First-principles data

According to LDA on r2SCAN+rVV10 geometries, a free-standing (101) film of 8 cation layers cut from polar orthorhombic (Pca21) HfO2 (polar axis c, with 3 H2O taken up on each face per 36 Å² cell) (remark: the same calculation in r2SCAN+rVV10 missed its lab check; includes the effect of the field from its faces' net charge; it may have no barrier to the lower form; only metastable) has an average adsorption energy E_ads per H₂O molecule, referenced to the clean slab (negative if favourable) of -1.818 eV. According to one-shot HSE06 on r2SCAN+rVV10 orbitals and geometries, a freestanding (010)-oriented ZrO₂ thin film 2 cation layers thick, cut from the ferroelectric orthorhombic Pca2_1 phase (bulk P along [001], 2 surface oxygen per face per 27 Å² cell replaced, each by 2 fluorine atoms) (remark: not checked against measurements; the film left that phase as it relaxed, and what it became depends on the search; rough, as the bare film leaves this phase) has an energy of the exchange reaction between the bare film and HF, evolving H₂O, per O replaced by 2 F (negative if exothermic) of -2.185 eV. At the r2SCAN on r2SCAN+rVV10 geometries level, a freestanding (111)-oriented Hf₀.₅Zr₀.₅O₂ thin film 8 cation layers thick, cut from the ferroelectric orthorhombic Pca2_1 phase (polar axis along c, alternating Hf and Zr planes, 4 H₂O adsorbed per 45 Å² surface cell on each side) (remark: the same calculation in r2SCAN+rVV10 missed its lab check; includes the effect of the field from its faces' net charge) shows an average adsorption energy E_ads per H₂O molecule, referenced to the clean slab (negative if favourable) of -1.155 eV.